Computed values

Within GGA-PBEsol, a neutral Cs vacancy in CsKH2F4 (space group I422) (under +1.6% of biaxial strain in the (001) plane, 32-atom cell) is found to have a net spin moment of the cell of 1 μB and a largest spin moment on one atom of 0.078 μB.
Nb incorporated on the Hf sublattice (site 2 of 2) in Hf2GeSiO8 (space group I-4) (1 out of 4) was studied in GGA-PBE, where its net spin moment of the cell equals 1 μB.
A neutral Zn monovacancy in cubic spinel zinc indate (supercell of 28 atoms) was studied in LDA (remark: doubtful), where its net spin moment of the cell equals 2 μB and its largest spin moment on one atom equals 0.355 μB.
Fe incorporated on the Si sublattice (site 6 of 7) in SnSi7C6Ge2 (space group Pm) (dopant: Fe, 14.3%) was studied in GGA-PBEsol (remark: doubtful: the cells may differ in a second way, such as a distortion that only some of them made, so their differences needn't come from the stated change), where its net spin moment of the cell equals 1.998 μB and its largest spin moment on one atom equals 1.639 μB.
Within LDA, Sb incorporated on the Te sublattice (site 4 of 4) in Cd5SeTe4 (space group R3m) (dopant: Sb, 25%) (remark: doubtful) is found to have a net spin moment of the cell of 0.000 μB and a largest spin moment on one atom of 0.000 μB.
A neutral Li interstitial defect in CdCl2-type nickel diiodide (supercell of 24 atoms) was studied in vdW-DF-cx (remark: doubtful), where its net spin moment of the cell equals 0.000 μB and its largest spin moment on one atom equals 1.170 μB.
Hg incorporated on the Al sublattice in AlSc4N5 (space group R-3m) (1 out of 4) was studied in GGA-PBE, where its net spin moment of the cell equals 1 μB and its largest spin moment on one atom equals 0.137 μB.
A neutral Al monovacancy in AlGaO3 (space group R32) (supercell of 40 atoms) was studied in r2SCAN+D3(BJ), where its net spin moment of the cell equals 3 μB and its largest spin moment on one atom equals 0.530 μB.
Within r²SCAN, the neutral Pb self-interstitial in rocksalt lead monoselenide (supercell of 32 atoms) (remark: doubtful) is found to have a net spin moment of the cell of 0.500 μB and a largest spin moment on one atom of 0.038 μB.
Within r²SCAN, a neutral H monovacancy in γ-magnesium dihydride (space group Pbcn) (supercell of 24 atoms) is found to have a net spin moment of the cell of 0.999 μB and a largest spin moment on one atom of 0.045 μB.
Within GGA-PBEsol, O incorporated on the N sublattice (site 2 of 4) in Si2GeN4 (space group P21/m) (1 out of 16) is found to have a net spin moment of the cell of 0.977 μB and a largest spin moment on one atom of 0.306 μB.
A neutral Si monovacancy in stishovite (silicon(IV) oxide) (space group P42/mnm) (supercell of 24 atoms) was studied in GGA-PBEsol (remark: doubtful: the moment doesn't fit the electron count, so bands are partly filled on this k-mesh), where its net spin moment of the cell equals 3.071 μB and its largest spin moment on one atom equals 0.453 μB.